First-principles data

amorphous InGaZnO$_4$ quenched at 3 K/ps, O atom (bonded to 3 In and 1 Ga; 3.29 Å from the defect) at interstitial H (charge +1; as a hydroxyl; nearest metals Zn at 2.4 Å, Zn at 2.5 Å, In at 2.7 Å, Ga at 2.7 Å and Zn at 2.8 Å); HSE06 on r2SCAN geometries (remark: such values missed their lab check; a learned potential made the glass; includes a lasting rearrangement of the glass); NQCC C_Q for ¹⁷O -2.76 MHz